DFT results

r2SCAN predicts that ZrSnO4 in I-4m2 has a per-atom electron population of the occupied O(2p) states of 5.0 and an occupied O 2p band center relative to the valence band maximum of -1.79 eV.